LaZr2Ir2 (space group I4/mmm), neutral Ir interstitial, 25-atom cell, from the pure elements | vdW-DF-C09 (remark: doubtful: it includes the strain energy of another functional's geometry) | E_f: -0.3 eV
GeSi3Sn (space group C2/m), V_Sn^0, 30 atoms per supercell, pure elements as reference | r²SCAN (remark: doubtful: it includes the strain energy of another functional's geometry) | E_f: 1.8 eV
Ga5Zn3 (space group R-3m), V_Ga^0 (next to 2 Ga and 4 Zn), supercell of 32 atoms, under gallium-rich conditions | HSE (remark: doubtful: it includes the strain energy of another functional's geometry) | E_f: 0.2 eV
Ge3Si (space group Cm), Si_Ge^0 (site 5 of 12), supercell of 64 atoms, under silicon-rich conditions | PET-OMat-S (machine-learned potential) | E_f: 0.1 eV
Au8BaCu4 (space group C2/m), Au_Cu^0, 26 atoms per supercell, pure elements as reference | r²SCAN | E_f: 0.0 eV
Ir3PtAl4 (space group P4/mmm), neutral Pt vacancy, 32-atom cell, from the pure elements | HSE (remark: doubtful: it includes the strain energy of another functional's geometry) | E_f: 2.0 eV
Ag3Au2La3 (space group P-62m), O_i^0, 24 atoms per supercell, pure elements as reference | r²SCAN | E_f: -4.6 eV
ScHfGa6 (space group P4/mmm), neutral Sc vacancy, 32-atom cell, from the pure elements | r2SCAN+SOC (remark: doubtful) | E_f: 2.3 eV
Br3InMg (space group Pnma), In_Mg^0, 40 atoms per supercell, pure elements as reference | LDA (remark: doubtful: it includes the strain energy of another functional's geometry) | E_f: 2.7 eV
AuIrLa3 (space group Cmcm), Ir_La^0 (4-fold site), 30 atoms per supercell, pure elements as reference | optB88-vdW (remark: doubtful: it includes the strain energy of another functional's geometry) | E_f: 2.8 eV
MgIr4NiGa2 (space group P4/mmm), neutral Ir vacancy, 32-atom cell, from the pure elements | r²SCAN | E_f: 1.1 eV
FeSSe (space group P2_1/c), S_i^0, 24 atoms per supercell, pure elements as reference | SCAN (remark: doubtful: it includes the strain energy of another functional's geometry) | E_f: 5.0 eV
Ti3InN (space group Cmmm), neutral In-on-Ti antisite (15-fold site), 30-atom cell, from the pure elements | BEEF-vdW (remark: doubtful: it includes the strain energy of another functional's geometry) | E_f: 2.6 eV
Co2NbRu4Ta (space group Pmm2), Co_Ta^0, 32 atoms per supercell, pure elements as reference | r2SCAN+rVV10 | E_f: 1.4 eV
BNi2 (space group Fm-3m), Ni_B^0, supercell of 24 atoms, under boron-rich conditions | SCAN (remark: doubtful: it includes the strain energy of another functional's geometry) | E_f: 3.6 eV
IrPTe (space group P213), neutral Ir vacancy, 24-atom cell, from the pure elements | AM05 (remark: doubtful: it includes the strain energy of another functional's geometry) | E_f: 3.9 eV